Calculated properties

According to DFT-PBE, ordered EuSe₀.₅Te₀.₅ in R-3m ((0001)-plane biaxial strain: +0.8%) has a net magnetic moment of 3.49 μB/atom. According to DFT-PBEsol, Ga4 Mn1 in Im-3m ((001)-plane biaxial strain: -1.2%) has a net magnetic moment of 0.00 μB/atom.